HSE06+SOC gives monoclinic Cu2ZnSiTe3S (space group No. 8) a σ/τ at zero doping and T = 600 K of 0.00014 ×10¹⁸ per Ω m s and a σ/τ at zero doping and T = 900 K of 0.0079 ×10¹⁸ per Ω m s.